Simulation summary

With r2SCAN+U, we obtain for a disordered solid solution of MoₓIr₁₋ₓO₂ (x = 0.5) (P4₂/mnm) a site-averaged size of the atomic-sphere spin moment on iridium of 0.16 Bohr magnetons, a site-averaged size of the atomic-sphere spin moment on molybdenum of 1.11 Bohr magnetons and a site-averaged size of the atomic-sphere spin moment on oxygen of 0.07 Bohr magnetons.

With DFT (r2SCAN), we obtain for the (101̄0) facet of beta-N₂SZr₂ (top layer a half layer of S, then ZrN) a directionally averaged tensile surface stress of 2.0 N/m.

With r2SCAN+rVV10, we obtain for a disordered solid solution of ZnSn(As₁₋ₓPₓ)₂ (x = 0.896) (I4̄2d) a cell volume per atom of 22.6 Å3/atom.

With DD-RSH-CAM, we obtain for a Li dopant on a Be site in BeCd₃S₄ (I4̄2m) an E(-1/+1) - E_VBM of 0.77 eV and an E_CBM - E(-1/+1) of 2.48 eV.